HSE06 on r²SCAN geometries predicts that a Ga atom (bonded to 4 O at 1.83 to 1.88 Å) in amorphous InGaZnO4 generated with a cooling rate of 3 K/ps (sample 5, generated by quenching, no defect introduced) (remark: such values missed their lab check; a learned potential made the glass) has a ⁷¹Ga quadrupolar coupling constant C_Q of 12.7 MHz. PBEsol (partly with r²SCAN force constants) + T-matrix and Boltzmann transport gives a H-for-N substitution in c-boron nitride (charge state -2, off-site H (interstitial–vacancy-like), free-carrier scattering neglected, defect concentration 1×10²⁰ cm⁻³, 300 K, RTA) (remark: the same calculation in r2SCAN missed its lab check on dopants that give free carriers; the defect's scattering is probably a little low; from a small supercell, whose images affect the defect strongly; rough, as a distortion around the defect is nearly unstable) a phonon frequency f_50 at 50% of the accumulated κph of 6.4 THz and a Λph at 50% cumulative κph of 330 nm. r²SCAN ΔSCF on r²SCAN+rVV10 geometries predicts that a C atom (bonded to H, 2 C and Hf) of intact adsorbed HfCp(NMe2)3 on bare RuAl(110) (coverage 1.00 per nm²) (remark: not checked against measurements; partly dissociated, with a bond stretched by over 18%; at best metastable, as a reacted form is lower) has a core-level C 1s binding-energy shift (relative to C bonded to H, 2 C and Hf in gaseous HfCp(NMe2)3, after adding the adsorbate-free surface's work function) of -1.68 eV, an initial-state part of the C 1s shift (relative to C bonded to H, 2 C and Hf in gaseous HfCp(NMe2)3, after adding the adsorbate-free surface's work function) of 0.63 eV and a final-state (screening) part of the C 1s shift (relative to C bonded to H, 2 C and Hf in gaseous HfCp(NMe2)3, after adding the adsorbate-free surface's work function) of -2.31 eV. B2GP-PLYP-D3(BJ)//ωB97X-D3(BJ) predicts that the dipolar dissociation (DD) channel e⁻ + W(O)H → H⁻ + [WO]⁺ + e⁻ (gas phase) (remark: not checked against measurements) has a thermodynamic threshold (T = 0 K) of 9.97 eV. HSE06 predicts that a Ru-for-In substitution in indium(III) antimonide-I (remark: an unsure finite-size correction; spin-orbit coupling matters here, and is left out; less sure for a partly filled d or f shell; this method missed its lab check) has a (0/+1) charge transition level above the VBM of 0.20 eV and a (0/+1) charge transition level below the CBM of 0.16 eV. r²SCAN+rVV10 predicts that a surface Ti atom (bonded to 5 N, and to N of the adsorbate; 0.1 Å below the adsorbate-free surface's top heavy atom; one of 2 alike) beside the adsorbed product of the step Hf(NEtMe)4 → Hf(NEtMe)3* + NEtMe* on bare, unpassivated (100) TiN (at a coverage of 0.86/nm²) (remark: the product may have lower forms) has a shortest Ti–N bond length of 2.02 Å, a longest Ti–N bond length of 2.25 Å and an interatomic distance of the Ti-N bond (substrate to adsorbate) of 2.53 Å. r²SCAN+rVV10 gives regular indium-oxygen bond near the interface of amorphous Al2O3 on amorphous InGaZnO4 (3.3 Å into the amorphous InGaZnO4 from interface 2, total charge 0, reaction: In-O + H2 → In-H + H-O) (remark: one path at one site in one model; may include a change elsewhere in the stack; not checked against measurements) an Ea,fwd of 1.00 eV. HSE06 on r²SCAN geometries gives an O atom (bonded to 2 In and 2 Zn; 2.40 Å from the defect) at an O vacancy (charge +2; the missing O was bonded to 2 In, 1 Ga and 1 Zn; nearest metals Ga at 2.1 Å, In at 2.4 Å, In at 2.5 Å, Zn at 2.7 Å and In at 3.0 Å) in amorphous 4:2:3 indium-gallium-zinc oxide (remark: such values missed their lab check; a learned potential made the glass) a nuclear quadrupole coupling constant C_Q of ¹⁷O of -2.00 MHz. ωB97X-D3(BJ) predicts that gaseous SiFCl2I⁻ (doublet, anion of: dichlorofluoroiodosilane) has a F Hirshfeld spin population of 0.02, a minimum Hirshfeld atomic spin population ρs(Cl) of 0.06, a highest Cl Hirshfeld spin population of 0.16 and an I Hirshfeld spin population of 0.32. HSE06 ΔSCF on r²SCAN geometries gives an In atom (neighbours O at 2.08, 2.19, 2.21, 2.23 and 2.48 Å; H at 1.82 Å; nearest metal In at 3.29 Å; 1.82 Å from the defect) at interstitial H (charge -1; as H on metal; nearest metals In at 1.8 Å, In at 2.0 Å, In at 3.1 Å, In at 3.4 Å and In at 3.4 Å) in am-In2O3 (remark: not checked against measurements; a learned potential made the glass; usually not the lowest form at this charge; includes a lasting rearrangement of the glass; without the cell's charged background, about 0.2 eV higher per unit of positive charge) an In 3d core-level shift (CLS) from the mean In binding energy in the pristine film of -0.15 eV. r²SCAN on HSE06 geometries predicts that a Ru-for-Hf substitution in monoclinic hafnium dioxide [P2_1/c] (charge 0, spin 1, about C1 symmetry, nucleus: O with 1 Ru at 1.92 Å and 2 Hf at 2.07 to 2.16 Å, 1.92 Å from the atom with the most spin) has a CQ(¹⁷O) of -4.30 MHz and a spin-up minus spin-down electron count in the atom's Voronoi cell of 0.115 electrons. r²SCAN+SOC + Boltzmann transport with a constant mean free path predicts that fluorite-type niobium dihydride [Fm-3m] (at the r2SCAN equilibrium geometry) (remark: the same calculation in r2SCAN missed its lab check) has an ordinary low-field Hall coefficient RH at 295 K (negative for electrons) of -1.35 ×10⁻¹⁰ m³/C. rev-vdW-DF2 predicts that MoOF2* on Mo(321) (remark: some starts fell apart, so it may be short-lived) has a change in zero-point vibrational energy (ZPVE) upon adsorption of 0.03 eV, a net adsorbate charge (Bader partitioning of the electron density) of -1.51 e, an adsorption-induced work function change at a coverage of one adsorbate per 1.11 nm² of 0.20 eV and a highest harmonic wavenumber of the adsorbate of 525 1/cm. ωB97X-D3(BJ) predicts that gaseous GeCl3(OSiMe3)⁻ (doublet, anion of: trichloro(trimethylsiloxy)germane) has a Hirshfeld charge on Ge of 0.32 e, a Hirshfeld q_min(Cl) of -0.34 e, a maximum Hirshfeld partial charge among the Cl atoms of -0.26 e, a Hirshfeld charge on the trimethylsiloxo ligand of -0.39 e, a Ge Hirshfeld spin population of 0.43 and a minimum Hirshfeld atomic spin population ρs(Cl) of 0.09. r²SCAN with half a core hole gives an O atom (neighbours Ga at 1.97 Å (which has 4 O), Ga at 2.00 Å (5 O), Ga at 2.03 Å (5 O), Ga at 2.24 Å (5 O)) in amorphous Ga2O3 (defect-free, quenched sample 2, 1 eV broadening, energy scale calibrated to ZnO's measured peak) (remark: not checked against measurements; a learned potential made the glass) a σ_peak (O K-edge absorption, 1st of 3 peaks) of 1.55 Mb, an O K-edge XAS intensity at the top of peak 2 of 3 (as a cross section) of 0.78 Mb and an O K-edge XANES intensity at the top of peak 3 of 3 (as a cross section) of 0.99 Mb. rev-vdW-DF2 predicts that NH2 adsorbed on Ru(0001), with a full layer of H in fcc hollows (coverage 0.99 per nm², intact) (remark: at best metastable, as a reacted form is lower in r2SCAN+rVV10; a bond of the surface opens) has a min. d(N–Ru), adsorbate N to surface Ru of 2.10 Å.